According to RPBE at r²SCAN's lattice, N on O's site next to a vacancy of In in bixbyite In2O3 (Ia-3) (charge +4, C1 symmetry, local vibrational mode: the highest of 6 found about its light atoms) (remark: its lab check passed, but had no case like this; further local modes may be missing) has a wave number within the harmonic approximation of 1448 cm⁻¹. According to r²SCAN on r²SCAN+rVV10 geometries, one HCl molecule in amorphous hydrogenated silicon carbonitride (a-SiCN:H) containing 21 at.% hydrogen (Si₄₆N₃₂C₂₆H₂₈ model) (most favorable site in one cell, center to nearest glass atom 2.68 Å before insertion, shortest contact after insertion 1.68 Å for H–N) (remark: not checked against measurements; the glass is a bond-switching model; for the intact gas, which may also react with the glass) has an incorporation energy relative to the isolated gas species (negative if bound) of -0.29 eV. According to rev-vdW-DF2//r²SCAN+rVV10, the reaction Zn(acnac)* + F* → Zn vacancy + ZnF(acnac)(g) (acnac = 4-iminopent-2-en-2-olate) at a top Zn atom (originally bonded to 4 F and 1 O) on fluorinated hexagonal wurtzite (P6_3mc) ZnO(101̄0) with 11.9 F/nm² (1.34 nm^2 surface supercell) (remark: not checked against measurements; the surface is metastable, as it has a lower form) has an etch product desorption energy of 2.13 eV. At the harmonic transition-state theory on RPBE//rev-vdW-DF2 level, the cleavage of adsorbed SiBr₂ into adsorbed SiBr and one Br adatom on the Si-terminated (021) face of TiSi₂ in the C49 structure (lattice constants ordered a < c < b) (remark: the surface itself rearranges) shows a lg(k_fwd/s⁻¹) at 200 °C of 7.7, a lg(k_fwd/s⁻¹) at 300 °C of 8.6, a lg(k_fwd/s⁻¹) at 400 °C of 9.2, a base-10 logarithm of the per-site reverse rate constant in s⁻¹ at 300 °C and unit coverages of 2.7 and a log10 γ at 300 °C, γ = reaction probability per gas-surface collision of 0.0. At the r²SCAN+rVV10 level, the band of the bend of SiH bonded to Ge and two Si (2 modes per cell) at the reacting site after the step AsH3(g) → AsH2* + H* (at the two atoms of one dimer (bare Si and bare Si)) on clean Si0.5Ge0.5(001)-2×1 (supercell cross-section 2.5 nm²) (remark: the product may have lower forms) shows a lowest harmonic normal-mode frequency within the band of 609 cm⁻¹ and a position of the band's highest-lying mode in the harmonic approximation of 622 cm⁻¹. At the transition-state theory on optB88-vdW//r²SCAN+rVV10 level, tricarbonyl(trimethylenemethane)ruthenium adsorbed on Si(100) (2×1) reconstructed surface with every dimer atom capped by one H (1.18 nm² slab cell, gas phase at 10 Pa) (remark: not checked against measurements) shows a log10(θ) at adsorption-desorption equilibrium for the intact molecule, 250 °C, reactions ignored of -8.8. According to TASK on r²SCAN+rVV10 geometries, a shorted capacitor of wurtzite Al0.67Sc0.33N (0001) on Pt(111) and under Al(111) (8 cation planes thick, ordered alloy with zigzag chains of the rarer cation, fcc Pt and fcc Al strained to fit the film, abrupt single-domain model, at the bottom electrode) (remark: the same calculation in r2SCAN+rVV10 missed its lab check; an electrode reconstructed; includes any change in the interface's bonding) has an n-type SBH difference between polarization states (away from minus toward the electrode) of -0.54 eV. According to HSE06-D3(BJ)//r²SCAN+rVV10, the reaction O-Zr(NMe2)3* + H → O-Zr(NMe2)2(NMeCH2)* + H2 (hydrogen abstraction by a radical; following O-H* + Zr(NMe2)4 → O-Zr(NMe2)3* + HNMe2; the grafted Zr is bonded to one O and one OH of the surface) on α-cristobalite SiO₂(101) surface with a single-silanol density of 4.9 nm⁻² (periodic surface cell, 1.63 nm²) (remark: not checked against measurements) has a precursor-state adsorption energy before reaction (negative = bound) of 0.06 eV, a reaction energy ΔE, separated reactants → separated products of -0.58 eV, an energy of the adsorbed products relative to the separated reactants, before desorption of -0.70 eV and a desorption energy E_des (gaseous product) of 0.11 eV. At the scalar-relativistic r²SCAN level, an isolated system of one neutral helium atom and one neutral iodine atom (lowest state found, impact parameter b = 0, vs. E_cm) (remark: not checked against measurements) shows a r_min at 1000 eV of 0.290 Å and a r_min at 3000 eV of 0.1662 Å. At the HSE06 hybrid DFT level, H substituting for N (HN) in α-trisilicon tetranitride (site 2a, first coordination shell 3 × Si, average site–Si distance 1.73 Å) (remark: the host's gap may be too narrow) shows a (+2/0) level relative to the valence band maximum of 1.64 eV, a (+2/0) level's depth below the conduction band minimum of 4.49 eV, a (0/−2) level relative to the valence band maximum of 4.21 eV and a (0/−2) level's depth below the conduction band minimum of 1.92 eV. According to ωB97M-V//ωB97X-D3(BJ), the gas-phase dissociative ionization e⁻ + AlMe2(tBu) → AlMe2 + tBu⁺ + 2 e⁻ (remark: not checked against measurements) has a 0 K thermochemical threshold energy of 9.65 eV. At the r²SCAN+rVV10 level, halite-type AlN with yttrium replacing 8.33% of the host cations (unstressed, disorder represented by a single Al₄₄Y₄N₄₈ quasirandom cell) (remark: this method missed its lab check) shows an energy relative to the wurtzite phase of 342.9 meV per formula unit. According to r²SCAN+rVV10 on rescaled rev-vdW-DF2 geometries, Br in place of one Si atom 2.6 Å below the Si-terminated MnP-type RhSi(011) surface (axes b < a < c) (remark: the same calculation in rev-vdW-DF2 missed its lab check on pure metals) has a ΔE for host + HBr(g) → host with Br replacing one Si + ½ H₂(g) + Si(s) of 4.15 eV. According to scalar-relativistic CCSD(T), an isolated pair of neutral Ge and W atoms (lowest electronic state found, spin-unrestricted) (remark: unlike r2SCAN's) has a N_α − N_β at R = 2 Å of 2 and a N_α − N_β at R = 2.2 Å of 2. According to RPBE//rev-vdW-DF2, the reaction Rh(chd)* + O* → Rh* + cyclo[CH(O)CHCH2CH2CHCH]* on Rh(211) (chd: 1,3-cyclohexadiene) (remark: this method puts whole depositions too far uphill) has an energy of reaction with all species adsorbed separately of 1.47 eV. According to scalar-relativistic r²SCAN, an isolated pair of neutral H and Br atoms (lowest electronic state found, positive if the Br end is positive) has a dipole at 0.05 Å internuclear separation of -0.24 D, a dipole at 0.07 Å internuclear separation of -0.23 D, a dipole at 0.1 Å internuclear separation of -0.15 D, a dipole at 0.125 Å internuclear separation of -0.11 D, a dipole at 0.15 Å internuclear separation of -0.12 D and a dipole at 0.2 Å internuclear separation of -0.16 D. At the r²SCAN + a Boltzmann size-effect model level, η2-CuAl (C2/m) ((010) top surface, current along [001], single crystal with fully diffuse surfaces) (remark: not checked against measurements; its bulk resistivity comes from a calculation that missed its lab check) shows a resistivity at 295 K for a film thickness of 5 nm of 10.8 uOhm cm, a resistivity at 295 K for a film thickness of 10 nm of 8.18 uOhm cm and a resistivity at 295 K for a film thickness of 20 nm of 6.52 uOhm cm. According to DFT-LDA, rutile-phase TiO₂ ((100) film at +3% biaxial strain, space group Pnn2, the ideal rutile cell's axes) (remark: not checked against measurements) has a length of lattice vector a of 4.395 Å, a unit-cell dimension b of 4.688 Å, a c lattice parameter of 3.007 Å and a volume per f.u. of 30.97 Å^3. At the ωB97M-V//ωB97X-D3(BJ) level, gaseous InCl(OH) (name: chloro(hydroxo)indium) shows an energy change of the cation on relaxation from the neutral geometry of -1.01 eV and an energy of the relaxed anion relative to the anion at the neutral geometry of -0.62 eV. At the LAK on r²SCAN geometries level, an O atom (bonded to 1 In and 3 Zn at 1.97 to 2.12 Å) in a-InGaZnO₄ model prepared by cooling at 270 K/ps (defect-free quenched configuration #7) (remark: such values missed their lab check; a learned potential made the glass) shows a C_Q(¹⁷O) of 1.68 MHz. According to ωB97M-V//ωB97X-D3(BJ), gaseous Os(OH)4⁻ (anion of: tetrahydroxoosmium) has a ground-state multiplicity of 4. At the RPBE ΔSCF on r²SCAN+rVV10 geometries level, a Si atom (bonded to 4 F, and to Ni of the surface) of intact adsorbed SiF4 on bare NiAl (110) substrate (surface coverage 1.08 nm⁻²) (remark: not checked against measurements; partly dissociated, with a bond stretched by over 18%) shows a silicon 2p3/2 core-electron binding energy shift (ΔCEBE) from Si bonded to 4 F in gaseous SiF₄, after addition of the work function of the surface without adsorbate of -4.92 eV. According to r²SCAN+rVV10, the etch step *WO + *O → WO2(g) (the W is an adatom, and takes O from the terrace) on W(110) whose terrace holds 3.5 O atoms per nm² (1.13 nm^2 surface supercell) has a ΔZPE‡ of -0.04 eV and a zero-point correction to the reaction energy to the separated products of -0.04 eV. At the GGA-PBEsol level, TiO₂ (anatase, 8 f.u. cell, 3 Ce in place of Ti) (stress-free P1 structure, one SQS configuration, indexed on the ideal anatase cell with a ≤ b) (remark: not checked against measurements; the anatase cell is probably only metastable; the anatase cell is partly reconstructed; functionals give different forms of the anatase cell) shows a length of lattice vector a of 3.982 Å, a unit-cell dimension b of 4.001 Å, a c lattice parameter of 10.295 Å, a volume per f.u. of 40.98 Å^3 and a max. cell-angle deviation from 90° of 2.1 deg. At the transition-state theory on r²SCAN+rVV10 level, the reaction Hf(NMe2)4 → Hf(NMe2)3* + NMe2* (Hf(NMe2)4 = tetrakis(dimethylamido)hafnium) at a full inhibitor layer of HCOOH (bound by HCOOH → CHO2* + ½ H2; 7.6 per nm²), less one molecule per cell, on Ru (0001), bare (1.57 nm² slab cell, gas phase at 10 Pa) (remark: not checked against measurements; the inhibitors move aside, over an unknown barrier; with estimated vibrations) shows a log10 of the attempt frequency for reaction from the adsorbed state in s⁻¹ at 250 °C of 8.6 and a log10(k/s⁻¹) from the adsorbed state at 250 °C of -0.2. According to rev-vdW-DF2, a single O-for-Ir substitution in the uppermost atomic plane of Ir(111) (O moves off-site on relaxation) has a height of the oxygen atom over the uppermost atoms of the pristine surface of 1.13 Å, a displacement Δr of O from its nominal lattice site of 2.00 Å, a r(O–nearest Ir) of 1.93 Å, a QTAIM charge of O of -0.69 e and a maximum atomic displacement d_max in the host of 0.11 Å. At the LAK on r²SCAN geometries level, an O atom (bonded to 3 Ga; 3.80 Å from the defect) at interstitial H (charge -1; as a hydroxyl; nearest metals Ga at 2.5 Å, Ga at 2.5 Å, Ga at 2.7 Å, Ga at 3.0 Å and Ga at 3.1 Å) in a-In-Ga-O (cation ratio In:Ga = 1:5) (remark: such values missed their lab check; a learned potential made the glass; metals trap two of the electrons, and in HSE06 such forms are almost never as stable as charge +1; includes a lasting rearrangement of the glass) shows a C_Q(¹⁷O) of 3.82 MHz. At the r²SCAN+rVV10 level, a parallel bilayer of CdBr2 on InSe with its upper layer shifted 7/12 of the cell's long diagonal from AbbA AbC stacking (sites lettered from the bottom, anions in capitals, strained to a common lattice, AbbA BcA is at 1/3) (remark: not checked against measurements) shows an E_rel vs. AbbA BcA stacking of 9.22 meV per unit cell, a vdW gap d_vdW (atomic plane to atomic plane) of 3.252 Å and a ΔV (top vacuum − bottom vacuum) of 63.3 mV. According to r²SCAN+rVV10 with PBEsol's Born charges and ε∞, Ga-doped rutile TiO₂ with 2 Ga replacing Ti and 1 O vacancy per 8 formula units (most energetically favorable configuration examined, (110) film with -2% biaxial misfit strain, symmetry Cm, ideal rutile parent-cell axes a ≤ b, constant-strain monodomain response at 0 K) (remark: this method missed its lab check; for one orientation of the dopants; r2SCAN+rVV10 missed a lab check of how strain shifts anatase's soft mode; undoped rutile TiO2 comes out much too soft) has a change in out-of-plane polarization from 0 to 1 MV/cm, for the softer sign of the field of 9.90 μC cm⁻² and a stored energy density U (E = 1 MV/cm, out of plane, softer polarity) of 4.55 J/cm³. According to ωB97M-V//ωB97X-D3(BJ), the gas-phase dissociation SeO(OH)⁺ → Se(OH)⁺ + O (remark: not checked against measurements) has a dissociation energy at 0 K of 4.12 eV. At the transition-state theory on r²SCAN+rVV10 level, the reaction Hf(NMe2)4 → Hf(NMe2)3* + NMe2* (Hf(NMe2)4 = tetrakis(dimethylamido)hafnium) at a full inhibitor layer of butanal (bound by butanal → C4H7O* + ½ H2; 5.9 per nm²), less one molecule per cell, on Mo (110), bare (1.54 nm² slab cell, gas phase at 10 Pa) (remark: not checked against measurements; from a constrained structure, not a true saddle; the final products' energy is unknown; with estimated vibrations) shows a log10 of the net rate per site in s⁻¹ at 150 °C, ignoring competing reactions of -54.2, a log10 of the net rate per site in s⁻¹ at 250 °C, ignoring competing reactions of -45.0 and a log10 of the net rate per site in s⁻¹ at 350 °C, ignoring competing reactions of -38.8. According to r²SCAN+rVV10, the reaction SiMe3(NMe2) → SiMe3* + NMe2* (dissociative adsorption) on clean (110) surface of InP (periodic surface cell, 1.47 nm²) has a transition-state Bader charge of the reacting In atom of 1.05 e, a transition-state Bader charge of the reacting P atom of -0.99 e, a transition-state Bader charge of the reacting Si atom of 2.75 e and a transition-state Bader charge of the reacting N atom of -1.28 e.